DFT results

When V4AgAlC2 [P-6m2] is calculated with GGA-PBEsol (remark: without LO-TO splitting), the top zone-centre optical mode is 731 cm-1.
We ran r2SCAN+D3(BJ) on BaBi$_2$O$_4$ [C2/m] (+1.2% biaxial strain in the (100) plane) (remark: without LO-TO splitting) and found that its top zone-centre optical mode is 669 cm-1.
When ZrSnS$_3$Te [P3m1] is calculated with r2SCAN+rVV10 (remark: without LO-TO splitting), the top zone-centre optical mode is 336 cm-1.
When TiZrGe2Si2 [F222] is calculated with GGA-PBEsol (remark: without LO-TO splitting), the top zone-centre optical mode is 387 cm-1.
We ran PET-MAD-S 1.6 (machine-learned potential) on Sn$_2$GeC$_5$ [Pm] (remark: without LO-TO splitting) and found that its top zone-centre optical mode is 1740 cm-1.
We ran HSE06+D3(BJ) on HfSnSe$_2$Te$_2$ [P-3m1] (-2.4% uniaxial strain along [0001]) (remark: without LO-TO splitting) and found that its top zone-centre optical mode is 255 cm-1.
We ran GGA-PBEsol on Sc$_3$NiCu$_2$ [Cmmm] (at 6 GPa) (remark: without LO-TO splitting) and found that its top zone-centre optical mode is 258 cm-1.
We ran r²SCAN on FeRh$_2$In [Fm-3m] (remark: without LO-TO splitting) and found that its top zone-centre optical mode is 209 cm-1.